DFT results

Hf2TiSeS5 (Cm) by rVV10 → calculated E_gap 0.3 eV
monoclinic Ga2AsSb (Cm, #8), -3% axial strain in the [100] direction by r2SCAN → volume per atom 25 Å3/atom
tetragonal ZrNiSi2 (P4/nmm, #129) by WC → D(E) averaged from about 0.2 eV below to about 0.2 eV above E_F 0.627 states/eV per atom
tetragonal Ba2V2Se2OF2 (I4/mmm, #139), +1.5% axial strain in the [100] direction by PBEsol (remark: not the ground state; doubtful) → volume per atom 18 Å3/atom
Ca2LaInN (P4/mmm) by rev-vdW-DF2 → volume per atom 25 Å3/atom
In2GaAl2Sb5 (R3m), at 0.5 GPa by HSE06 → calculated smallest direct gap 0.583 eV
Zn6SeTe5 (P-4m2) by PBEsol → ρ 5.699 g cm⁻³, average nearest-neighbor distance 2.587 Å, lattice parameter a 4.247 Å, cell length c 17.92 Å, average Zn-site bond length (4 nearest neighbors) 2.597 Å
monoclinic HfTaWMo (Pm, #6) by PET-OMat-S (machine-learned potential) → lowest ω_opt(Γ) (< 0 if imaginary) 106.9 1/cm